DFT results

copper zinc oxide (CuZn₅O₆) (P3m1)
functional: SevenNet-l3i5 (machine-learned potential)
lowest optical phonon frequency at Γ (imaginary shown as negative): 39.63 cm⁻¹

LaYO3 (P3m1)
functional: PET-MAD-S 1.6 (machine-learned potential)
lowest optical phonon frequency at Γ (imaginary shown as negative): 106.8 cm⁻¹

AsMoPRb₂ (Immm)
functional: SevenNet-0 (machine-learned potential)
lowest optical phonon frequency at Γ (imaginary shown as negative): 35.17 cm⁻¹

titanium oxide (TiO₂) (P4₂/mnm), fixed SnO₂ cell
functional: MACE-MPA-0 (machine-learned potential)
lowest optical phonon frequency at Γ (imaginary shown as negative): -325.1 cm⁻¹